Simulation summary

NSe2Br3 in #11 was studied in HSE06, where its calculated band gap equals 2.0 eV.
Within HSE06, RbPbF3 in #62 is found to have a calculated band gap of 5.6 eV.